First-principles data

Q: What does optB88-vdW//rev-vdW-DF2 give for CH$_{3}$CH$_{2}$I* → CH$_{3}$CHI* + H* on Mo(110) precovered with 1.7 C$_{6}$H$_{6}$/nm² (1.75 nm² of surface per periodic cell) (remark: the same calculation in rev-vdW-DF2 missed its lab check on clean surfaces' barriers; only an estimate, as no saddle converged; a reactant or product has no intact minimum; further bonds break past the saddle)?
A: The barrier height from the adsorbed reactant to the transition state is 0.26 eV.

Q: What does binary-encounter-Bethe (BEB) theory on G0W0 levels//ωB97X-D3(BJ) give for gaseous TaClBr2 (name: dibromochlorotantalum) (remark: not checked against measurements; a ground state's spin is unsure)?
A: The total electron-impact ionization cross section Q$_{ion}$(8 eV) is 0.0619 Å², the total electron-impact ionization cross section Q$_{ion}$(10 eV) is 0.428 Å², the total electron-impact ionization cross section Q$_{ion}$(12 eV) is 1.14 Å², the total electron-impact ionization cross section Q$_{ion}$(15 eV) is 4.01 Å², the total electron-impact ionization cross section Q$_{ion}$(20 eV) is 8.42 Å² and the total electron-impact ionization cross section Q$_{ion}$(30 eV) is 13.5 Å².